According to OFR2, a Nb<sub>2</sub>In<sub>5</sub>(100) slab [P4/mbm] (film thickness 15.0 Å) (remark: doubtful: it includes the strain energy of another functional's geometry) has a surface energy of 1.4 J/m².
At the N12 level, a FeSb<sub>2</sub>O<sub>6</sub>(100) slab [P4<sub>2</sub>/mnm] (film thickness 4.7 Å) (remark: doubtful: it includes the strain energy of another functional's geometry) shows a surface energy of 1.1 J/m².